Computed values

PdHf₂ (space group Fm-3m), neutral oxygen interstitial, supercell size: 24 atoms | r²SCAN | maximum host-atom displacement 0.141 Å
ordered Al₀.₂Sc₀.₈N (space group R-3m), neutral oxygen interstitial, supercell size: 40 atoms | r²SCAN | maximum host-atom displacement 0.406 Å
Mg₂AlInP₂O₁₀ (space group P2₁), neutral oxygen-site vacancy (site 7 of 10), supercell size: 32 atoms | GGA-PBEsol | maximum host-atom displacement 0.650 Å
ordered AlP₀.₇₅Sb₀.₂₅ (space group Cm), neutral native aluminum interstitial, supercell size: 32 atoms | r²SCAN | maximum host-atom displacement 0.222 Å
ordered Ge₁.₅Si₁.₅N₄ (space group P-6), neutral hydrogen interstitial, supercell size: 28 atoms | GGA-PBE | maximum host-atom displacement 0.216 Å
GeSiO4 (space group P-421m), neutral O interstitial, 24-atom cell | GGA-PBEsol | maximum host-atom displacement 0.688 Å
Fe₂CoNiB₂ (space group Fmm2), neutral carbon interstitial, supercell size: 36 atoms | GGA-PBEsol | maximum host-atom displacement 0.428 Å
Hf₂TiWSi₈ (space group C222), neutral carbon interstitial, supercell size: 24 atoms | GGA-PBE | maximum host-atom displacement 0.412 Å
SnSi₂CGe₂ (space group P3m1), neutral hydrogen interstitial, -2% biaxial strain in the (0001) plane of the ordered structure, 54-atom supercell | GGA-PBEsol | maximum host-atom displacement 0.917 Å
In₂GeSiO₇ (space group Cm), neutral hydrogen interstitial, supercell size: 33 atoms | GGA-PBEsol | maximum host-atom displacement 0.890 Å
NaKCl2 (space group P4/mmm), neutral K interstitial, 32-atom cell | r²SCAN | maximum host-atom displacement 0.991 Å
L10 PdPt, neutral oxygen interstitial, supercell size: 32 atoms | r²SCAN | maximum host-atom displacement 0.285 Å
Sn₃Si₄ (space group Cm), neutral oxygen interstitial, supercell size: 42 atoms | r²SCAN | maximum host-atom displacement 0.397 Å
Al5Sb4Bi (space group I-4m2), neutral Al interstitial, 50-atom cell | GGA-PBE | maximum host-atom displacement 0.075 Å
Fe3Co2Al (space group P4/mmm), neutral C interstitial, 24-atom cell | GGA-PBEsol | maximum host-atom displacement 0.369 Å
Sb₆SSe₂Te₆ (space group Cm), neutral native sulfur interstitial, supercell size: 30 atoms | r2SCAN+D3(BJ) | maximum host-atom displacement 1.213 Å
YPtCd (space group I4mm), neutral carbon interstitial, supercell size: 27 atoms | GGA-PBEsol | maximum host-atom displacement 0.338 Å
ordered W₀.₅Mo₀.₅Se₂ (space group P-6m2), neutral hydrogen interstitial, supercell size: 24 atoms | PBE+D3(BJ) | maximum host-atom displacement 0.055 Å
ZrMoN₂ (space group P-6m2), neutral carbon interstitial, supercell size: 32 atoms | GGA-PBE | maximum host-atom displacement 0.839 Å
HgBa₂CuO₄ (space group P4/mmm), neutral native oxygen interstitial, supercell size: 32 atoms | GGA-PBEsol | maximum host-atom displacement 0.208 Å
SnGeSb₄Te₈ (space group P1), neutral native antimony interstitial, supercell size: 28 atoms | GGA-PBE | maximum host-atom displacement 0.279 Å
WMoS3Se (space group P3m1), neutral Li interstitial, 24-atom cell | PBE+D3(BJ) | maximum host-atom displacement 0.077 Å
In₂GaAl₂P₅ (space group Cm), neutral native aluminum interstitial, supercell size: 30 atoms | GGA-PBEsol | maximum host-atom displacement 0.199 Å
Mo₆SnS₈ (space group R-3), neutral hydrogen interstitial, supercell size: 30 atoms | GGA-PBE | maximum host-atom displacement 0.348 Å